DFT results

According to r2SCAN meta-GGA, NbB4 (space group Immm, no. 71) has a density of states within about 0.2 eV of the Fermi level of 0.292 states/eV per atom.
At the r²SCAN+SOC level, BaMgAl (space group I4/mmm, no. 139) (+2% [110] uniaxial strain, lateral dimensions fixed) shows a density of states within about 0.2 eV of the Fermi level of 0.652 states/eV per atom, an energy relative to the unstrained cell of 2.171 meV/atom and a uniaxial stress, positive in tension of 1.046 GPa.
According to DFT-LDA, Pt3Au2 (space group P-3m1, no. 164) (ε_biax = +2% in the (11-20) plane) has a density of states within about 0.2 eV of the Fermi level of 0.974 states/eV per atom.
According to optB88-vdW, W2B (space group I4/mcm, no. 140) (ε_biax = +1.5% in the (110) plane) has a density of states within about 0.2 eV of the Fermi level of 0.573 states/eV per atom.
According to HSE06 hybrid DFT, SrMgAuSi2 (space group I-4m2, no. 119) has a density of states within about 0.2 eV of the Fermi level of 0.188 states/eV per atom.
At the DFT (PBEsol) level, Ge7C (space group Cm, no. 8) shows a density of states within about 0.2 eV of the Fermi level of 0.145 states/eV per atom, a shear modulus (Hill average) of 47.23 GPa, a Young's modulus (Hill average) of 118.2 GPa, a Poisson's ratio (Hill average) of 0.251, a Vickers hardness (empirical estimate) of 7.132 GPa and a longitudinal speed of sound in a polycrystal of 5.095 km/s.
At the r²SCAN+rVV10 level, IrCo4 (space group R-3m) shows a density of states within about 0.2 eV of the Fermi level of 0.858 states/eV per atom, a spin polarisation near the Fermi level of -66.55 % and a largest spin moment on one atom of 2.044 μB.
According to SOGGA, RuPdAs (space group F-43m) has a density of states within about 0.2 eV of the Fermi level of 0.443 states/eV per atom, a mean Fermi velocity of 6.451 10⁵ m/s, a shear modulus (Hill average) of 79.89 GPa, a Young's modulus (Hill average) of 212.8 GPa, an elastic constant C11 of 361.3 GPa and an elastic constant C12 of 136.1 GPa.
According to HSEsol, PbGe4C (space group P3m1, no. 156) has a density of states within about 0.2 eV of the Fermi level of 0.213 states/eV per atom.
At the HSE06 hybrid DFT level, LaPdBi2 (space group P4/nmm, no. 129) shows a density of states within about 0.2 eV of the Fermi level of 0.481 states/eV per atom.
At the r²SCAN+rVV10 level, CoPt3Al4 (space group R3, no. 146) (3 GPa) shows a density of states within about 0.2 eV of the Fermi level of 0.573 states/eV per atom.
According to DFT (PBEsol), NbTaC (space group P21/m, no. 11) has a density of states within about 0.2 eV of the Fermi level of 0.313 states/eV per atom, a shear modulus (Hill average) of 125.3 GPa, a Young's modulus (Hill average) of 322.6 GPa, a Drude plasma energy (mean over directions) of 3.084 eV, a resistivity times mean free path, ρλ (mean over directions) of 25.90 10⁻¹⁶ Ω m² and a Poisson's ratio (Hill average) of 0.287.
According to r2SCAN meta-GGA, V5Co (space group Cmmm, no. 65) has a density of states within about 0.2 eV of the Fermi level of 0.949 states/eV per atom.
At the MS0 level, Ag3Sb (space group Pmmn, no. 59) shows a density of states within about 0.2 eV of the Fermi level of 0.207 states/eV per atom.
At the MS2 level, TiMoSi3C5 (space group P3m1, no. 156) (ε_biax = +2% in the (0001) plane) shows a density of states within about 0.2 eV of the Fermi level of 0.305 states/eV per atom.
According to N12, Li3Ag (space group Cmmm, no. 65) has a density of states within about 0.2 eV of the Fermi level of 0.399 states/eV per atom and a mean Fermi velocity of 7.427 10⁵ m/s.